Q: What does DFT-PBEsol give for neutral V<sub>Zr</sub> in ZrTi<sub>3</sub>C<sub>2</sub> in P-3m1, #164 (36 atoms per supercell)?
A: The density of states N(E) averaged over approximately E<sub>F</sub> ± 0.4 eV is 0.886 states/eV per atom.

Q: What does HSE03 give for a Ta<sub>8</sub>Pt(001) slab in Fmmm, #69 (film 13.6 angstroms in thickness)?
A: The work function is 4.8 eV.